Relaxed structures from a DFT study of interstitial Al at the Si core of the 90° Shockley partial in SiC (F-43m)

They can include metastable forms and reference structures, such as a clean host or a free molecule. Learned potentials proposed many of the starting structures, and made any amorphous part.

The defect in the dipole's cell (AlC288Si288, charge +1), relaxed in r2SCAN:
577
Lattice="15.0888 -15.1411 0.0158 16.9147 15.1411 -0.0209 0 0 12.3218" pbc="T T T"
C 12.053 -10.418 0.01
C 8.445 -7.887 0.021
C 13.824 -7.884 0.009
C 19.136 -7.867 0.006
Si 10.247 -7.256 0.016
Si 15.608 -7.255 0.008
Si 20.905 -7.252 0.009
C 10.283 -5.353 0.017
C 15.648 -5.365 0.008
C 20.929 -5.382 0.011
Si 22.702 -4.788 0.026
Si 6.593 -4.713 0.015
Si 12.098 -4.726 0.013
Si 17.436 -4.735 0.006
C 22.755 -2.904 0.026
C 27.844 -2.919 0.006
C 6.507 -2.829 0.009
C 12.214 -2.832 0.016
C 17.545 -2.846 0.002
Si 8.306 -2.184 0.018
Si 14.054 -2.2 0.011
C 7.732 -0.377 -0.001
C 14.34 -0.317 0.018
Si 16.126 0.323 0.003
C 16.296 2.212 0.004
C 27.266 2.155 0.002
C 11.102 2.368 0.013
Si 18.095 2.843 -0.002
Si 12.853 2.912 0.011
Si 7.584 2.963 0.011
C 18.161 4.733 0.003
C 23.552 4.679 0.029
C 7.575 4.81 -0.008
C 12.881 4.773 0.011
Si 25.353 5.326 0.006
Si 9.347 5.398 0.007
Si 14.643 5.384 0.006
Si 19.956 5.353 0.006
C 9.342 7.247 0.008
C 14.642 7.258 0.008
C 19.968 7.25 0.002
Si 11.108 7.855 0.026
Si 16.406 7.889 0.001
Si 21.755 7.881 0.007
C 16.365 9.775 -0.005
C 21.726 9.781 -0.004
Si 12.828 10.355 0.007
Si 18.127 10.409 -0.01
Si 23.548 2.753 0.065
C 11.083 9.715 0.051
Si 24.524 -2.326 0.17
C 25.057 -0.503 0.604
C 26.589 -0.496 1.313
C 13.047 -12.937 1.54
Si 14.805 -12.296 1.541
C 14.735 -10.406 1.546
C 20.024 -10.356 1.532
Si 16.501 -9.769 1.545
C 16.491 -7.884 1.547
Si 18.261 -7.249 1.549
C 18.295 -5.369 1.548
Si 9.372 -4.688 1.532
C 20.154 -2.872 1.543
C 3.813 -2.818 1.549
C 9.415 -2.769 1.495
Si 11.32 -2.16 1.52
Si 16.71 -2.207 1.543
C 22.177 -0.385 1.491
C 5.255 -0.256 1.534
C 11.669 -0.277 1.521
C 16.964 -0.322 1.53
Si 3.437 0.345 1.526
Si 13.485 0.336 1.532
Si 18.781 0.308 1.502
Si 30.166 0.31 1.497
Al 8.451 0.48 1.532
C 3.245 2.233 1.519
C 13.657 2.222 1.547
C 18.972 2.197 1.531
C 8.442 2.397 1.535
Si 15.44 2.85 1.544
Si 20.804 2.802 1.535
Si 4.963 2.919 1.506
Si 10.203 2.94 1.549
C 15.502 4.736 1.546
C 20.851 4.707 1.544
C 26.245 4.662 1.54
C 10.228 4.793 1.55
Si 6.689 5.419 1.528
Si 17.282 5.367 1.543
C 17.293 7.257 1.542
Si 13.752 7.873 1.55
Si 19.073 7.888 1.54
C 13.714 9.748 1.549
C 19.038 9.784 1.534
Si 15.462 10.394 1.535
Si 20.816 10.425 1.533
C 15.368 12.279 1.518
Si 17.104 12.928 1.513
C 16.881 14.82 1.492
Si 11.132 -9.811 1.555
C 11.135 -7.898 1.557
C 21.774 -7.873 1.551
Si 12.932 -7.26 1.553
Si 23.547 -7.289 1.56
Si 7.545 -7.24 1.563
C 12.973 -5.359 1.555
C 23.543 -5.445 1.565
C 7.55 -5.307 1.553
Si 20.07 -4.755 1.552
Si 25.293 -4.838 1.628
Si 14.779 -4.734 1.551
C 14.893 -2.843 1.552
Si 21.929 -2.275 1.556
Si 26.965 -2.331 1.553
Si 5.591 -2.146 1.554
Si 26.268 2.724 1.55
Si 22.657 5.325 1.568
Si 11.996 5.384 1.551
C 11.992 7.244 1.562
C 22.668 7.248 1.55
C 25.264 -2.996 1.716
C 24.386 2.104 1.656
Si 23.924 0.229 1.869
C 2.585 -0.308 3.047
C 29.272 -0.339 2.999
Si 0.796 0.322 3.049
Si 21.35 0.266 3.022
Si 27.397 0.262 2.958
Si 7.558 2.997 3.042
C 15.702 -12.927 3.078
Si 17.447 -12.281 3.078
C 12.05 -10.425 3.091
C 17.389 -10.4 3.084
Si 13.831 -9.784 3.087
Si 19.142 -9.755 3.084
C 8.444 -7.889 3.1
C 13.824 -7.889 3.091
C 19.131 -7.886 3.089
Si 15.608 -7.257 3.089
Si 20.894 -7.273 3.094
Si 10.24 -7.243 3.094
C 15.649 -5.368 3.09
C 20.906 -5.418 3.094
C 10.263 -5.32 3.09
Si 22.672 -4.848 3.098
Si 12.083 -4.71 3.089
Si 17.436 -4.737 3.089
Si 6.651 -4.642 3.093
C 22.679 -3.023 3.093
C 17.543 -2.851 3.085
C 27.846 -2.906 3.101
C 12.166 -2.804 3.087
C 6.647 -2.662 3.086
Si 2.85 -2.199 3.074
Si 14.031 -2.196 3.085
Si 19.334 -2.227 3.082
Si 8.625 -2.141 3.074
C 9.204 -0.36 3.051
C 14.296 -0.311 3.081
C 19.558 -0.339 3.06
Si 10.891 0.348 3.089
Si 16.116 0.323 3.071
Si 5.949 0.527 3.096
C 11.024 2.234 3.079
C 16.295 2.21 3.079
C 21.665 2.154 3.098
C 27.241 2.16 3.062
C 5.801 2.38 3.058
Si 18.098 2.839 3.074
Si 29.028 2.816 3.057
Si 12.801 2.856 3.084
C 12.851 4.733 3.09
C 18.165 4.733 3.08
C 23.549 4.678 3.129
C 7.569 4.833 3.075
Si 25.354 5.323 3.088
Si 9.343 5.404 3.083
Si 14.625 5.362 3.085
Si 19.962 5.356 3.083
C 14.63 7.242 3.088
C 9.34 7.253 3.091
C 19.979 7.263 3.08
Si 11.11 7.847 3.106
Si 16.398 7.88 3.082
Si 21.773 7.902 3.085
C 11.091 9.697 3.132
C 16.357 9.767 3.076
C 21.762 9.829 3.074
Si 12.827 10.356 3.095
Si 18.12 10.403 3.071
C 18.015 12.292 3.057
Si 14.461 12.914 3.05
Si 23.537 2.754 3.186
Si 24.36 -2.351 3.268
C 23.849 -0.518 3.731
Si 8.065 0.507 4.122
C 22.313 -0.506 4.406
C 26.733 -0.384 4.544
C 13.031 -12.942 4.617
Si 14.797 -12.301 4.619
C 14.731 -10.411 4.627
C 20.022 -10.359 4.638
Si 11.149 -9.784 4.633
Si 16.498 -9.773 4.626
C 11.141 -7.874 4.634
C 16.488 -7.888 4.629
C 21.777 -7.882 4.643
Si 18.258 -7.255 4.629
Si 23.548 -7.288 4.648
Si 7.544 -7.238 4.639
Si 12.936 -7.249 4.63
C 18.29 -5.378 4.63
C 7.549 -5.304 4.638
C 12.972 -5.349 4.629
Si 20.064 -4.77 4.632
Si 9.372 -4.687 4.645
Si 14.778 -4.73 4.628
C 20.142 -2.897 4.625
C 3.8 -2.829 4.611
C 14.887 -2.839 4.624
Si 21.912 -2.332 4.615
Si 26.959 -2.276 4.631
Si 16.704 -2.206 4.622
Si 5.566 -2.142 4.601
C 5.124 -0.269 4.574
C 16.938 -0.319 4.616
Si 3.376 0.34 4.592
Si 13.491 0.335 4.631
Si 18.75 0.313 4.602
Si 30.137 0.306 4.559
C 3.234 2.233 4.606
C 13.651 2.22 4.625
C 18.956 2.203 4.618
C 8.418 2.301 4.567
Si 15.438 2.848 4.619
Si 20.783 2.817 4.622
Si 26.339 2.804 4.636
Si 4.952 2.919 4.608
Si 10.19 2.9 4.601
C 15.499 4.734 4.625
C 20.844 4.718 4.628
C 26.28 4.709 4.623
C 10.212 4.759 4.618
Si 22.651 5.337 4.649
Si 6.691 5.405 4.62
Si 11.986 5.367 4.63
Si 17.281 5.364 4.621
C 11.986 7.23 4.643
C 17.291 7.253 4.621
C 22.666 7.256 4.631
Si 13.748 7.863 4.629
Si 19.071 7.884 4.62
C 13.714 9.736 4.628
C 19.035 9.778 4.611
Si 15.459 10.391 4.614
Si 20.811 10.42 4.61
C 15.362 12.28 4.598
Si 17.098 12.927 4.592
C 16.864 14.82 4.561
C 23.545 -5.435 4.652
Si 25.301 -4.831 4.687
C 25.278 -2.98 4.741
C 9.418 -2.775 4.659
Si 11.319 -2.164 4.651
C 11.678 -0.283 4.65
C 24.559 2.139 4.741
Si 24.99 0.256 4.953
C 7.658 -0.365 5.663
Si 21.522 0.257 6.047
Si 8.294 -2.169 6.082
C 2.573 -0.314 6.136
C 19.644 -0.341 6.1
C 29.355 -0.344 6.119
Si 0.78 0.318 6.136
Si 27.563 0.26 6.079
Si 5.962 0.354 6.082
C 5.848 2.248 6.135
C 21.697 2.156 6.138
Si 7.555 2.907 6.12
C 18.021 12.292 6.137
Si 14.466 12.903 6.139
C 15.696 -12.928 6.159
Si 17.44 -12.282 6.159
C 12.053 -10.417 6.173
C 17.389 -10.397 6.167
Si 13.833 -9.779 6.17
Si 19.139 -9.74 6.168
C 8.445 -7.881 6.181
C 13.824 -7.883 6.171
C 19.135 -7.87 6.172
Si 15.608 -7.255 6.169
Si 20.906 -7.26 6.179
Si 10.243 -7.242 6.179
C 15.647 -5.364 6.169
C 20.929 -5.388 6.178
C 10.273 -5.324 6.179
Si 22.701 -4.791 6.189
Si 6.593 -4.706 6.174
Si 12.094 -4.716 6.173
Si 17.435 -4.735 6.167
C 22.755 -2.907 6.188
C 27.842 -2.923 6.167
C 6.503 -2.813 6.165
C 12.199 -2.82 6.172
C 17.544 -2.847 6.161
Si 2.859 -2.201 6.154
Si 14.044 -2.199 6.168
Si 19.344 -2.223 6.155
C 14.31 -0.313 6.168
Si 16.112 0.323 6.156
Si 11.024 0.492 6.197
C 16.288 2.211 6.162
C 27.266 2.155 6.165
C 11.079 2.339 6.162
Si 18.091 2.842 6.157
Si 23.548 2.754 6.226
Si 29.039 2.827 6.151
Si 12.842 2.903 6.165
C 18.159 4.732 6.163
C 23.552 4.682 6.19
C 7.582 4.758 6.158
C 12.869 4.762 6.171
Si 25.354 5.329 6.167
Si 9.347 5.371 6.162
Si 14.636 5.377 6.167
Si 19.955 5.353 6.166
C 9.339 7.225 6.169
C 14.636 7.251 6.169
C 19.968 7.25 6.163
Si 11.103 7.844 6.185
Si 16.401 7.884 6.162
Si 21.756 7.883 6.167
C 11.08 9.706 6.211
C 16.36 9.77 6.156
C 21.726 9.785 6.155
Si 12.825 10.349 6.167
Si 18.123 10.404 6.151
Si 24.524 -2.328 6.332
Si 8.842 0.439 6.693
C 25.057 -0.504 6.765
C 26.589 -0.498 7.475
C 13.047 -12.938 7.703
Si 14.805 -12.297 7.703
C 14.735 -10.407 7.708
C 20.026 -10.371 7.697
Si 11.131 -9.807 7.715
Si 16.5 -9.77 7.708
C 11.133 -7.889 7.716
C 16.49 -7.885 7.709
C 21.78 -7.904 7.716
Si 12.932 -7.256 7.713
Si 23.547 -7.302 7.72
Si 7.548 -7.232 7.723
Si 18.259 -7.25 7.711
C 23.542 -5.455 7.725
C 12.971 -5.354 7.714
C 18.293 -5.37 7.709
C 7.551 -5.292 7.713
Si 20.068 -4.755 7.713
Si 14.778 -4.732 7.71
Si 9.364 -4.647 7.697
C 20.153 -2.872 7.703
C 3.811 -2.824 7.708
C 14.891 -2.84 7.708
C 9.395 -2.667 7.662
Si 21.928 -2.275 7.716
Si 26.964 -2.334 7.714
Si 5.587 -2.154 7.711
Si 16.71 -2.205 7.7
Si 11.332 -2.147 7.693
C 22.176 -0.385 7.65
C 5.211 -0.276 7.652
C 11.718 -0.28 7.731
C 16.966 -0.32 7.68
Si 3.409 0.335 7.661
Si 13.516 0.336 7.72
Si 18.782 0.31 7.656
Si 30.165 0.308 7.664
C 3.244 2.226 7.678
C 8.461 2.218 7.671
C 13.654 2.223 7.709
C 18.973 2.199 7.689
Si 26.268 2.725 7.711
Si 20.805 2.804 7.695
Si 4.961 2.909 7.669
Si 10.23 2.91 7.722
Si 15.441 2.851 7.705
C 15.501 4.736 7.706
C 20.853 4.709 7.704
C 26.245 4.665 7.7
C 10.216 4.761 7.713
Si 22.659 5.328 7.729
Si 6.698 5.378 7.696
Si 11.993 5.37 7.714
Si 17.282 5.367 7.703
C 11.986 7.232 7.723
C 17.292 7.257 7.702
C 22.671 7.254 7.711
Si 13.748 7.867 7.711
Si 19.072 7.887 7.701
C 13.711 9.743 7.71
C 19.037 9.782 7.694
Si 15.46 10.391 7.696
Si 20.814 10.422 7.694
C 15.366 12.276 7.681
Si 17.103 12.926 7.676
C 16.88 14.819 7.663
Si 25.291 -4.844 7.789
C 24.387 2.105 7.817
C 25.263 -3.001 7.876
Si 23.924 0.229 8.029
Si 8.069 0.439 8.661
Si 27.397 0.261 9.12
C 15.708 -12.928 9.241
Si 17.453 -12.285 9.242
C 12.05 -10.425 9.25
C 17.391 -10.403 9.246
Si 13.831 -9.784 9.248
Si 19.143 -9.76 9.247
C 13.824 -7.888 9.25
C 19.131 -7.89 9.249
Si 15.607 -7.256 9.249
C 15.648 -5.366 9.249
C 10.259 -5.299 9.25
Si 17.434 -4.735 9.248
C 17.541 -2.848 9.243
Si 2.86 -2.202 9.239
Si 14.044 -2.191 9.248
Si 19.333 -2.224 9.241
C 2.614 -0.308 9.219
C 14.348 -0.309 9.244
C 19.558 -0.336 9.218
C 29.272 -0.34 9.164
Si 0.809 0.322 9.217
Si 16.142 0.324 9.232
Si 21.35 0.267 9.181
Si 5.901 0.495 9.196
C 16.303 2.213 9.239
C 27.241 2.161 9.223
C 5.805 2.35 9.227
Si 18.103 2.842 9.234
Si 29.028 2.816 9.218
C 18.168 4.736 9.24
C 7.592 4.76 9.241
Si 25.354 5.325 9.248
Si 9.349 5.393 9.249
Si 14.63 5.366 9.248
Si 19.964 5.358 9.244
C 9.338 7.242 9.249
C 14.632 7.244 9.249
C 19.981 7.265 9.241
Si 16.4 7.882 9.243
Si 21.775 7.904 9.247
C 16.359 9.769 9.237
C 21.765 9.832 9.236
Si 18.122 10.404 9.232
C 18.022 12.294 9.218
Si 14.461 12.913 9.212
C 8.445 -7.885 9.26
Si 20.895 -7.278 9.25
Si 10.238 -7.234 9.252
C 20.905 -5.422 9.251
Si 22.671 -4.85 9.257
Si 12.086 -4.707 9.252
Si 6.656 -4.642 9.259
C 22.678 -3.024 9.252
C 27.846 -2.908 9.262
C 12.175 -2.806 9.25
C 6.652 -2.658 9.257
Si 8.628 -2.129 9.313
Si 10.964 0.353 9.302
C 11.036 2.242 9.265
C 21.666 2.155 9.258
Si 23.537 2.755 9.346
Si 7.57 2.907 9.279
Si 12.818 2.862 9.256
C 12.856 4.737 9.254
C 23.549 4.68 9.29
Si 11.108 7.843 9.268
C 11.09 9.694 9.293
Si 12.826 10.355 9.256
Si 24.359 -2.352 9.428
C 9.267 -0.331 9.678
C 23.848 -0.518 9.891
C 22.311 -0.505 10.566
C 26.732 -0.384 10.705
C 5.238 -0.268 10.745
Si 30.144 0.307 10.721
C 16.878 14.822 10.727
C 13.033 -12.941 10.777
Si 14.8 -12.301 10.78
C 14.731 -10.41 10.787
C 20.028 -10.363 10.795
Si 11.149 -9.785 10.791
Si 16.498 -9.773 10.786
C 11.142 -7.877 10.789
C 16.488 -7.888 10.789
C 21.779 -7.884 10.79
Si 12.936 -7.251 10.789
Si 18.257 -7.253 10.787
Si 23.548 -7.286 10.807
Si 7.545 -7.24 10.802
C 12.975 -5.352 10.788
C 18.289 -5.376 10.788
C 23.545 -5.433 10.81
C 7.552 -5.308 10.801
Si 20.063 -4.769 10.788
Si 25.302 -4.829 10.847
Si 9.377 -4.694 10.824
Si 14.779 -4.731 10.788
C 20.14 -2.896 10.784
C 3.813 -2.823 10.776
C 14.892 -2.839 10.786
Si 21.911 -2.332 10.774
Si 26.958 -2.275 10.791
Si 5.59 -2.154 10.778
Si 11.353 -2.16 10.823
Si 16.709 -2.203 10.784
C 11.8 -0.289 10.813
C 16.953 -0.318 10.781
Si 3.431 0.342 10.761
Si 13.551 0.332 10.799
Si 18.757 0.315 10.765
C 3.25 2.23 10.77
C 13.671 2.224 10.791
C 18.959 2.204 10.78
C 8.477 2.3 10.83
Si 20.784 2.818 10.783
Si 26.339 2.804 10.796
Si 4.967 2.914 10.788
Si 15.45 2.853 10.782
Si 10.226 2.954 10.799
C 15.507 4.738 10.786
C 20.845 4.719 10.789
C 26.28 4.709 10.783
C 10.228 4.795 10.785
Si 22.651 5.337 10.811
Si 6.695 5.401 10.78
Si 12 5.384 10.797
Si 17.286 5.367 10.782
C 11.993 7.242 10.805
C 17.295 7.257 10.781
C 22.666 7.256 10.792
Si 13.754 7.871 10.791
Si 19.074 7.887 10.781
C 13.717 9.742 10.789
C 19.039 9.783 10.772
Si 15.462 10.396 10.775
Si 20.817 10.422 10.774
C 15.367 12.284 10.759
Si 17.105 12.93 10.754
C 25.278 -2.978 10.901
C 9.428 -2.787 10.869
C 24.559 2.139 10.901
Si 24.989 0.256 11.113
Si 8.874 0.5 11.258
Si 21.522 0.257 12.21
Si 27.563 0.261 12.238
C 15.702 -12.927 12.319
Si 17.446 -12.282 12.321
C 17.391 -10.396 12.325
Si 13.834 -9.78 12.33
Si 19.141 -9.736 12.326
Si 2.871 -2.199 12.319
Si 19.345 -2.223 12.316
C 2.62 -0.309 12.302
C 19.646 -0.341 12.264
C 29.355 -0.342 12.277
Si 0.804 0.321 12.296
Si 6.038 0.366 12.289
Si 10.988 0.52 12.284
C 21.697 2.155 12.3
C 5.874 2.264 12.305
Si 29.039 2.827 12.311
C 18.029 12.299 12.298
Si 14.467 12.906 12.299
